Calculated properties

Rb7Au3O2 in I4/mmm was studied in r²SCAN shifted to the HSE06 gap, where its refractive index at 589 nm (across c) equals 1.95 and its refractive index at 589 nm (along c) equals 2.28. IrCl6F2 in No. 14 was studied in r²SCAN+rVV10 shifted to the HSE06 gap, where its refractive index at 589 nm (at 34° from c) equals 1.99, its refractive index at 589 nm (along b) equals 2.17 and its refractive index at 589 nm (at 53° from a) equals 3.21. Within r²SCAN+rVV10 shifted to the HSE06 gap, the chromium americium oxide CrAmO6 in No. 5 is found to have a refractive index at 589 nm (at 39° from c) of 2.03, a refractive index at 589 nm (at 35° from a) of 2.50 and a refractive index at 589 nm (along b) of 2.60. Within r²SCAN shifted to the HSE06 gap, K2CaAs2O7 in No. 14 is found to have a refractive index at 589 nm (at 27° from c) of 1.64, a refractive index at 589 nm (along b) of 1.66 and a refractive index at 589 nm (at 43° from a) of 1.67. C18H14N4O2S in No. 2 was studied in r²SCAN+rVV10 shifted to the HSE06 gap, where its refractive index at 589 nm (at 40° from b) equals 1.73, its refractive index at 589 nm (at 43° from a) equals 2.10 and its refractive index at 589 nm (at 50° from c) equals 2.31. Within r²SCAN shifted to the HSE06 gap, PbTcF6 in C2/m is found to have a refractive index at 589 nm (at 9° from a) of 1.61, a refractive index at 589 nm (along b) of 1.63 and a refractive index at 589 nm (nearly perpendicular to the ab plane) of 1.63. C14H10O5 in No. 2 was studied in r²SCAN+rVV10 shifted to the HSE06 gap, where its refractive index at 589 nm (at 30° from c) equals 1.66, its refractive index at 589 nm (at 25° from a) equals 1.83 and its refractive index at 589 nm (at 42° from b) equals 2.13. Within r²SCAN shifted to the HSE06 gap, Ce2MnO2Te2 in C2/m is found to have a refractive index at 589 nm (at 18° from b) of 2.86, a refractive index at 589 nm (at 34° from a) of 2.92 and a refractive index at 589 nm (at 5° from c) of 3.09. C10H2F4O2S in P-1 was studied in r²SCAN+rVV10 shifted to the HSE06 gap, where its refractive index at 589 nm (at 34° from b) equals 1.49, its refractive index at 589 nm (at 35° from a) equals 1.91 and its refractive index at 589 nm (at 42° from c) equals 2.09. Within r²SCAN shifted to the HSE06 gap+SOC, the barium lead bromide BaPbBr4 in No. 123 is found to have a refractive index at 589 nm (across c) of 2.17 and a refractive index at 589 nm (along c) of 2.15. Within r²SCAN+rVV10 shifted to the HSE06 gap, K4EuP2S8 in No. 72 is found to have a refractive index at 589 nm (along a) of 2.01, a refractive index at 589 nm (along b) of 2.08 and a refractive index at 589 nm (along c) of 2.05. Sr3Sc2(SeO3)6 in R-3c was studied in r²SCAN shifted to the HSE06 gap, where its refractive index at 589 nm (across c) equals 1.86 and its refractive index at 589 nm (along c) equals 1.75. C7H11Cl4N2Sb in C2/c was studied in r²SCAN+rVV10 shifted to the HSE06 gap, where its refractive index at 589 nm (at 18° from c) equals 1.85, its refractive index at 589 nm (at 15° from a) equals 1.93 and its refractive index at 589 nm (along b) equals 2.05. Within r²SCAN+rVV10 shifted to the HSE06 gap, Ra2Po3 in P-1 is found to have a refractive index at 589 nm (at 53° from b) of 2.73, a refractive index at 589 nm (at 29° from c) of 2.73 and a refractive index at 589 nm (at 50° from b) of 2.74. PbIn2I2Br2 in C2/m was studied in r²SCAN+rVV10 shifted to the HSE06 gap, where its refractive index at 589 nm (at 4° from c) equals 2.72, its refractive index at 589 nm (along b) equals 2.73 and its refractive index at 589 nm (nearly perpendicular to the bc plane) equals 3.21. Cs2Mg2SnTe4 in C2/m was studied in r²SCAN+rVV10 shifted to the HSE06 gap, where its refractive index at 589 nm (nearly perpendicular to the ab plane) equals 2.87, its refractive index at 589 nm (at 9° from a) equals 2.98 and its refractive index at 589 nm (along b) equals 3.04. langasite-type Sr3Fe3NbSi2O14 was studied in r²SCAN+U shifted to the HSE06 gap, where its refractive index at 589 nm (across c) equals 1.90 and its refractive index at 589 nm (along c) equals 1.97. Within r²SCAN shifted to the HSE06 gap+SOC, the rubidium sodium iodide Rb2NaI3 in No. 71 is found to have a refractive index at 589 nm (along a) of 1.78, a refractive index at 589 nm (along b) of 1.79 and a refractive index at 589 nm (along c) of 1.79. In experiments on GdF3 (Pnma), the refractive index is 1.565 (at 589 nm, least principal value) and the refractive index is 1.581 (at 589 nm, middle principal value). the gadolinium fluoride GdF3 in No. 62 was studied in r²SCAN shifted to the HSE06 gap, where its refractive index at 589 nm (along a) equals 1.59, its refractive index at 589 nm (along b) equals 1.58 and its refractive index at 589 nm (along c) equals 1.56. Within r²SCAN shifted to the HSE06 gap, the cesium sodium zinc phosphide CsNaZn2P2 in No. 164 is found to have a refractive index at 589 nm (across c) of 3.46 and a refractive index at 589 nm (along c) of 2.70. CsPbI2F in No. 123 was studied in r²SCAN+rVV10 shifted to the HSE06 gap, where its refractive index at 589 nm (across c) equals 2.63 and its refractive index at 589 nm (along c) equals 1.87. Within r²SCAN+rVV10 shifted to the HSE06 gap, the cesium erbium tin iodide CsErSnI6 in No. 149 is found to have a refractive index at 589 nm (across c) of 2.22 and a refractive index at 589 nm (along c) of 2.12. Within r²SCAN+U+rVV10 shifted to the HSE06 gap, the calcium manganese chloride Ca5MnCl12 in No. 12 is found to have a refractive index at 589 nm (perpendicular to the ab plane) of 1.68, a refractive index at 589 nm (along a) of 1.73 and a refractive index at 589 nm (along b) of 1.73. the copper gold fluoride CuAu2F12 in No. 15 was studied in r²SCAN shifted to the HSE06 gap, where its refractive index at 589 nm (at 31° from a) equals 1.89, its refractive index at 589 nm (along b) equals 1.90 and its refractive index at 589 nm (at 56° from c) equals 1.98. C5H5F5O2Zn in P-1 was studied in r²SCAN+rVV10 shifted to the HSE06 gap, where its refractive index at 589 nm (at 28° from b) equals 1.54, its refractive index at 589 nm (at 53° from c) equals 1.55 and its refractive index at 589 nm (at 20° from a) equals 1.62. Within r²SCAN+rVV10 shifted to the HSE06 gap, Sr3Br5Cl in No. 10 is found to have a refractive index at 589 nm (at 34° from a) of 1.71, a refractive index at 589 nm (at 33° from c) of 1.72 and a refractive index at 589 nm (along b) of 1.74. Within r²SCAN+rVV10 shifted to the HSE06 gap, BaHgSbH in P3m1 is found to have a refractive index at 589 nm (across c) of 3.69 and a refractive index at 589 nm (along c) of 3.56. the radium cobalt oxide Ra3CoO5 in No. 140 was studied in r²SCAN+U shifted to the HSE06 gap, where its refractive index at 589 nm (across c) equals 2.20 and its refractive index at 589 nm (along c) equals 2.28. the potassium lead mercury bromide K2PbHgBr6 in No. 146 was studied in r²SCAN+rVV10 shifted to the HSE06 gap, where its refractive index at 589 nm (across c) equals 2.23 and its refractive index at 589 nm (along c) equals 2.20. Within r²SCAN+U shifted to the HSE06 gap, the calcium zinc manganese oxide Ca2ZnMnO5 in No. 36 is found to have a refractive index at 589 nm (along a) of 2.35, a refractive index at 589 nm (along b) of 2.27 and a refractive index at 589 nm (along c) of 2.12. Within r²SCAN shifted to the HSE06 gap, the lead yttrium cadmium oxide PbY2CdO6 in No. 146 is found to have a refractive index at 589 nm (across c) of 2.20 and a refractive index at 589 nm (along c) of 2.14. Within r²SCAN+rVV10 shifted to the HSE06 gap, SnGe2Se3 in P21/m is found to have a refractive index at 589 nm (along b) of 4.92, a refractive index at 589 nm (at 17° from c) of 3.85 and a refractive index at 589 nm (at 24° from a) of 4.05.